Calculated properties

r2SCAN+rVV10 on rev-vdW-DF2 geometries run on bare Re(0001), ordered monolayer of the phosphonic acid C8H19O3P (R-PO(OH)2 → RPO3H* + ½ H2, R = octyl), 5.08 molecules per nm², 1 per cell (remark: not checked against measurements) finished: SAM formation energy per molecule vs the unfunctionalized surface and gas-phase precursor (negative if exothermic) = -3.19 eV, φ (uncoated substrate) = 5.17 eV
r2SCAN run on amorphous Ga2O3, Ga atom (bonded to 4 O at 1.84 to 1.89 Å) (the higher in coupling of 2 such), defect-free, quenched sample 7 (remark: such values missed their lab check; a learned potential made the glass) finished: NQCC C_Q for Ga-71 = 19.7 MHz, quadrupole asymmetry parameter η = 0.83